formula, space group, functional, result
Ag2Pt3HfSe6, P-3m1, r2SCAN+rVV10, density 9.68 g/cm³; energy above competing phases 30 meV/atom; cohesive energy 4.57 eV/atom
Li13W15N28, C2/m, r2SCAN, net magnetic moment 0.00 μB per atom